Calculations on a Cl atom (bonded to Ga of the surface) of reacted Si2Cl6 (split into Cl5Si2 (on O) and Cl (on Ga)) on amorphous InGaZnO4 with 6.9 OH per nm² (coverage 0.86 per nm²) with r2SCAN+rVV10 (remark: one small patch, and a learned potential made the glass; the surface is metastable, as it has a lower form; other products may be lower) yield an adsorbate–substrate bond distance d(Cl–Ga) of 2.19 angstrom and a height h above the top non-H atom of the adsorbate-free slab of 0.9 angstrom.